{"formula": "Y8C3NS4", "sg": "R-3m", "case": "neutral yttrium self-interstitial, 32-atom supercell", "xc": "hybrid DFT (HSE06)", "density of states within about 0.4 eV of the Fermi level [states/eV per atom]": 0.179}
{"formula": "CaMg2LaAg4", "sg": "R-3m", "case": "neutral antisite silver on the calcium sublattice, 32-atom supercell", "xc": "HISS", "density of states within about 0.4 eV of the Fermi level [states/eV per atom]": 0.444}
{"formula": "PdNi3In6", "sg": "P3m1", "case": "neutral C interstitial, 30-atom cell", "xc": "DFT-PBEsol", "density of states within about 0.4 eV of the Fermi level [states/eV per atom]": 0.330}
{"formula": "GaAl4Se7", "sg": "Pmn21", "case": "neutral antisite aluminum on the selenium sublattice (site 1 of 4), 24-atom supercell", "xc": "PBEsol+D3(BJ)", "density of states within about 0.4 eV of the Fermi level [states/eV per atom]": 0.136}